Simulation summary

PBEsol on HSE06 geometries run on β-Ga2O3 [C2/m], F on O's site next to Li on Ga's site, charge 0, spin 1/2, on the Ga site with 4 O at a mean 1.84 Å and the O site with 3 Ga at a mean 1.91 Å, about C1 symmetry, nucleus: Ga with 4 O at 1.82 to 1.89 Å, 1.89 Å from the atom with the most spin finished: Voronoi spin population of the atom = -0.004 electrons
BEEF-vdW on rev-vdW-DF2 geometries run on clean Au(111), ordered monolayer of the thiol C11H22S (R-SH → RS* + ½ H2, R = undec-10-enyl), molecules packed at 5.49 per nm², 2 to a cell (remark: not checked against measurements; without the metal adatoms that real thiolates bind; without the herringbone reconstruction) finished: reaction energy per molecule relative to the uncoated surface and gas-phase molecules (negative = favorable) = -0.39 eV
HISS run on C on Si's site with added H near the interface of nitrided SiO2 on the polar faces of 4H-SiC, 5.8 Å into the 4H-SiC from interface 1 (4H-SiC Si face (0001), SiO2 nitrided) (remark: one site in one model; not checked against measurements) finished: energy of the passivation reaction with atoms taken from or returned to H2 molecules, for a Fermi level in the middle of the 4H-SiC band gap (negative when exothermic) = 0.05 eV
DD-PBE0 on HSE06 geometries run on cubic GaAs, Ga_As-Ga_As, charge 0, spin 1, about Cs symmetry, nucleus: Ga with 3 As at 2.44 to 2.52 Å and 1 Ga at 2.56 Å, 2.56 Å from the atom with the most spin, mean of 2 alike (remark: the ground state is unsure; the isotropic part lacks core polarization) finished: ⁶⁹Ga isotropic hyperfine coupling = 20.3 MHz, axial hyperfine coupling constant b of ⁶⁹Ga (with A∥ = a + 2b) = 3.68 MHz
HSE06 ΔSCF on r2SCAN+rVV10 geometries run on hydroxylated MgO(111) surface with 13.1 bridging OH groups per nm², F atom (bonded to 3 Mg of the surface; accepting an H bond from O) of reacted CF2 (split into CHFO (with OH from the slab, with no bond to the surface) and F (on Mg)), adsorbed at a surface density of 1.09 × 10¹⁴ per cm² (remark: its lab check passed, but had no case like this; other products may be lower) finished: binding energy Eb of the fluorine 1s level with respect to the vacuum level of the surface without adsorbates (calibrated to one measured line) = 688.54 eV
HSE06 run on monoclinic HfO2, Ta_Hf-Mg_Hf, charge-state-specific ground-state geometry (remark: the pair may not be bound; the supercell may bias an open shell's anisotropy; not checked against measurements) finished: min eig(Pij), elastic dipole tensor, q = -3, EF − E_VBM = 0 (positive for expansion) = -2.2 eV, intermediate principal component of the defect elastic dipole in charge state -3, Fermi energy at the valence-band maximum, positive for a defect that expands the host = 0.0 eV, P1 in the -3 charge state for EF = Ev (elastic dipole principal values ordered P1 ≥ P2 ≥ P3, positive for dilatation of the crystal) = 12.1 eV
ωB97M-V/C-PCM//B3LYP-D4 run on Si–Si bond cleavage in the silicon cluster model SiH2F-SiH3 by HF2⁻ in the presence of NH4⁺ in aqueous solution, 1 M pre-complexed etchant, +3 explicit H2O, associative route (remark: this method missed its lab check) finished: Gibbs free energy of the product complex relative to the separated reactants at 25 °C = -118.0 kJ/mol
HSE06 ΔSCF on r2SCAN+rVV10 geometries run on hydroxyl-terminated hexagonal La2O3(0001) with a surface OH density of 10.0 nm⁻², surface O atom (bonded to H and 3 La; 0.2 Å below the adsorbate-free surface's top heavy atom) beside reacted SiHCl3 (split into Cl2HSi (on O) and Cl (on La)), adsorbed at a surface density of 0.83 × 10¹⁴ per cm² (remark: its lab check passed, but had no case like this; one of several forms of this termination; the surface is metastable, as it has a lower form; the substrate's O line converged slowly; other products may be lower; a little less sure, as it converged slowly) finished: O 1s binding energy shift relative to the substrate peak = 1.99 eV